First-principles data

Compound	Symmetry	Case	Functional	Remark	Electron work function [eV]
PbTe2	I4/mcm, #140	(100) slab, 6.9 Å slab	DFT-r2SCAN	doubtful	4.85
Sc2Ti2CBi2	I4/mmm	(001) surface, 14.9 Å film	DFT-r2SCAN	-	3.09
CoCr3	-	thin film exposing the (001) face, t_film ≈ 8 Å, surface ∥ parent {110}_cubic, outermost Co → Cu	DFT (LDA)	doubtful	4.89
CuBa2O3	Immm, #71	(100) slab, 3.8 Å slab	r2SCAN+rVV10	doubtful	1.62
InAuHf	I4/mmm, #139	(110) slab, 4.8 Å slab	DFT-PBEsol	-	4.30
Ir4Rh4Ni	-	(110) film, about 11 Å thick (on the ordered crystal's own axes)	DFT-HSE06	-	5.31
TaYGe	P4/nmm, #129	(100) slab, 4.0 Å slab	DFT (LDA)	-	3.46
ordered YP0.8Sb0.2	R-3m, #166	(11-20) slab, 8.0 Å slab	r2SCAN+SOC	-	3.78
Mg4GaSn5	P4/mmm	(110) surface, 7.1 Å film	DFT-PBEsol	-	4.00
ordered Ge2.5Si1.5C	Imm2, #44	(100) slab, 7.2 Å slab	DFT-r2SCAN	-	4.61
MoSi2-type AlAu2	-	(101) slab, 15.6 Å slab	vdW-DF	-	4.59
Al2Mo4WTa	R-3m, #166	(11-20) slab, 8.9 Å slab	DFT-HSE06	-	4.65
Cu6Pd5Pt	Cmmm, #65	(010) slab, 18.9 Å slab	HSEsol	-	5.21
InPtMg	-	thin film exposing the (110) face, about 11 Å thick, with cadmium in place of the outermost indium	DFT-PBEsol	-	3.98
Co2NiCu3	P3m1	(11-20) surface, 7.4 Å film	vdW-DF-cx	-	4.31
Pt2Sc3	-	thin film exposing the (10-10) face, about 12 Å thick, with palladium in place of the outermost platinum	DFT-r2SCAN	-	3.73
SnCo3Nb2	-	thin film exposing the (10-10) face, thickness: approx. 9 Å, indexing: ordered cell, substitution: Ni for outermost Co	DFT-r2SCAN	-	4.26
Ti2Ta	P6/mmm	(10-11) surface, 9.1 Å film	DFT-r2SCAN	doubtful: a label or description may not fit the structure that was computed	4.48
Sn4TaS5Se5	Cm, #8	freestanding sheet, 1-layer slab	HSE06+D3(BJ)	doubtful	5.45
La2Sb	P4/nmm, #129	(101) slab, 12.3 Å slab	DFT-HSE06	-	2.51
BaRu2O6	Pbam	(100) surface, 9.0 Å film	DFT-r2SCAN	-	4.85
GaZr4Si	-	thin film exposing the (101) face, with a thickness of about 8 Å, orientation given in the ordered crystal's own axes	DFT-r2SCAN	-	3.46
Ce2In	P63/mmc	(11-20) surface, 5.4 Å film	DFT-r2SCAN	doubtful	3.75
PdCrAs	Pnma, #62	(001) slab, 3.8 Å slab	DFT-PBEsol	-	4.34
V3Ti2Si4	P21/c, #14	(010) slab, 6.4 Å slab	DFT-PBEsol	-	3.89
SrCa4Ag2	P21/m	(001) surface, 8.2 Å film	DFT-HSE06	-	2.63
PdPtFe3Mn	Pmm2, #25	(110) slab, 6.4 Å slab	vdW-DF	-	4.50
Sc2Pt2Ga	Immm	(100) surface, 4.2 Å film	DFT-r2SCAN	-	3.97
ZnMn2V	P4/mmm, #123	(110) slab, 6.2 Å slab	DFT-r2SCAN	doubtful	4.60
Ni5Ge	Cmmm, #65	(010) slab, 5.2 Å slab	DFT-PBEsol	-	5.07
CrTa3	-	thin film exposing the (110) face, about 9 Å thick, with manganese in place of the outermost chromium	DFT-r2SCAN	-	4.65
FeLaSi2	Cmcm, #63	(100) slab, 10.3 Å slab	optB88-vdW	doubtful	3.32